Calculated properties

compound & symmetry & system & functional & remark & result \\
\hline
monoclinic HfO2 & P21/c & Sc on Hf's site next to Y on Hf's site, charge -1, spin 1/2, about C1 symmetry, nucleus: Hf with 7 O at 2.02 to 2.21 Å, 2.17 Å from the atom with the most spin & HSE & this charge is never the stable one & net spin within the atom's Voronoi cell -0.014 electrons; s-orbital spin population in the atom's PAW sphere -0.001 electrons; N$_{p}$↑ − N$_{p}$↓ in the atom's PAW sphere -0.001 electrons; d-projected spin magnetization within the atom's PAW sphere -0.014 electrons \\
Ga-doped wurtzite CdSe (P6₃mc) with 6.25% of the Cd sites replaced by Ga (1.1×10²¹ cm⁻³) & - & periodically repeated neutral impurity, at the pure host's r2SCAN+rVV10 lattice constants, SOC not included & LAK on r2SCAN geometries & the same calculation in HSE06 missed its lab check & theoretical shift in bandgap energy from the undoped to the doped crystal (host-like band edges) -0.231 eV \\
bare, distorted (100) surface of cubic TaN & - & surface Ta atom (bonded to 5 N, and to Se of the adsorbate; 0.6 Å below the adsorbate-free surface's top heavy atom) beside reacted H2Se (split into HSe (on Ta) and H (on N)), θ = 0.65 nm⁻² & r2SCAN+rVV10 & the thin slab distorts; the surface is metastable, as it has a lower form; other products may be lower & shortest Ta–N bond length 2.23 Å; distance from Ta to its farthest bonded N neighbor 2.28 Å; r(Ta_surf–Se_ads) 2.73 Å \\
clean Mo(110) & - & Br atom (bonded to Ti, and to 3 Mo of the surface; one of 2 alike) of intact adsorbed TiBr4, θ = 0.89 nm⁻² & r2SCAN ΔSCF on r2SCAN+rVV10 geometries & not checked against measurements; partly dissociated, with a bond stretched by over 18%; at best metastable, as a reacted form is lower & ΔBE(Br 3d5/2) vs. Br bonded to Ti in TiBr$_{4}$(g) (adsorbate-free surface work function Φ added) -1.50 eV; Br 3d5/2 BE shift, initial-state part (adsorbate-free surface WF added, reference: Br bonded to Ti in gas-phase TiBr$_{4}$) 0.95 eV; Br 3d5/2 BE shift due to final-state effects, referenced to Br bound to Ti in TiBr$_{4}$ vapor (WF of the adsorbate-free surface added to the BE) -2.45 eV \\
surface reaction BH$_{3}$(ads) + F(ads) → BH$_{2}$(ads) + HF(ads) on Ru(0001) bearing 11.8 preadsorbed F per nm² & - & surface cell area 1.02 nm² & harmonic transition-state theory on r2SCAN+rVV10//rev-vdW-DF2 & the same calculation in rev-vdW-DF2 missed its lab check on clean surfaces' barriers; an adsorbed state may be short-lived; only an estimate, as no saddle converged & log10(k$_{rev}$/s⁻¹) at 300 °C, per site at unit coverages -3.5 \\
bare (100) face of MgO & - & surface Mg atom (bonded to 3 O, and to F of the adsorbate; 0.6 Å above the adsorbate-free surface's top heavy atom) beside reacted XeF2 (split into Xe (with no bond to the surface) and 2 × F (on Mg)), θ = 0.71 nm⁻² & PBEsol ΔSCF on r2SCAN+rVV10 geometries & its lab check passed, but had no case like this; its calibration, in a metal, may not carry over; other products may be lower & Mg 2p3/2 BE (vs. E$_{vac}$ of the adsorbate-free surface, one-point calibration to experiment) 54.22 eV \\
gaseous Ir(EtCp) & - & name: (ethylcyclopentadienyl)iridium & binary-encounter-Bethe (BEB) theory on G0W0 levels//ωB97X-D3(BJ) & not checked against measurements & 8 eV total electron ionisation (EI) cross-section 0.676 Å²; 10 eV total electron ionisation (EI) cross-section 2.33 Å²; 12 eV total electron ionisation (EI) cross-section 4.23 Å²; 15 eV total electron ionisation (EI) cross-section 7.58 Å²; 20 eV total electron ionisation (EI) cross-section 13.3 Å²; 30 eV total electron ionisation (EI) cross-section 21.0 Å² \\
OH/H-terminated AlN(10$\bar{1}$0) (one OH on each surface Al, one H on each surface N) & - & band of the bend of OH bonded to Al and Hf (the lower in wavenumber of 2 such; one mode per cell) at the reacting site after the step O-H* + Hf(NMe2)4 → O-Hf(NMe2)3* + HNMe2, cell area 0.9 nm² & rev-vdW-DF2 & the product may have lower forms; less sure, as it couples to atoms that were held & vibrational frequency in the harmonic approximation 598 cm⁻¹ \\
a-Ga-Zn-O (Ga:Zn = 2:1) containing an Cl_i defect & - & at a site where it rests at charge -1 as a chloride ion, with Cl bonded to Ga at 2.21 Å, Fermi level at the conduction band minimum, against ½Cl2 & HSE06 (relaxed in HSE06) & a learned potential made the glass; not checked against measurements; one site in one model & energy of formation for charge state -1 -1.86 eV \\
amorphous indium gallium zinc oxide with an atomic ratio of In:Ga:Zn = 1:1:2 & - & O atom (neighbours Ga at 1.84 Å (which has 4 O), Ga at 1.85 Å (4 O), Zn at 2.01 Å (4 O)), no defects, quench #7, broadening = 1 eV, energy calibrated to expt. ZnO peak & LAK with a full core hole on r2SCAN geometries & not checked against measurements; a learned potential made the glass & O K-edge σ$_{abs}$ at peak 1 of 4 1.10 Mb; oxygen K-edge photoabsorption cross section at peak 2 of 4 0.96 Mb; O K-edge XANES intensity at the top of peak 3 of 4 (as a cross section) 0.41 Mb; absolute height of the 4th of 4 oxygen K-edge XAS peaks 0.41 Mb \\
monoclinic O$_{2}$Zr & - & defect pair of Sc incorporated on the Zr sublattice and Ta incorporated on the Zr sublattice (Sc$_\text{Zr}$–Ta$_\text{Zr}$), charge +1, spin 1/2, about C1 symmetry, nucleus: O with 1 Sc at 2.06 Å and 2 Zr at 2.07 to 2.12 Å, 2.84 Å from the atom with the most spin & DD-PBE0 on HSE06 geometries & - & ¹⁷O isotropic hyperfine coupling constant -6.58 MHz; A$_{dip}$(¹⁷O) (A∥ = A$_{iso}$ + 2A_dip) -7.75 MHz; oxygen-17 quadrupole coupling constant (QCC) 0.90 MHz; net spin within the atom's Voronoi cell 0.045 electrons \\
CNH* decomposition to NH* + C* on Si-terminated HfSi (210) (axes ordered b < c < a) & - & - & rev-vdW-DF2 & not checked against measurements; the surface itself rearranges & reaction energy E$_{rxn}$, non-interacting separate adsorbates -0.61 eV \\